- Si0.5Ge0.5(100)-(2×1) slab whose dimer atoms each carry one H, surface Ge atom (bonded to H, Si and Ge, and to Al of the adsorbate; 0.2 Å above the adsorbate-free surface's top heavy atom) beside reacted AlMe3 (split into C2H6Al (on Ge) and CH3 (on Si)), θ = 0.82 nm⁻²: r2SCAN+rVV10 (remark: one random arrangement of the alloy; other products may be lower) internuclear distance of the germanium-hydrogen bond 1.55 angstrom, internuclear distance of the germanium-silicon bond 2.41 angstrom, Ge-Ge bond distance 2.46 angstrom, d(Ge–Al_ads) 2.49 angstrom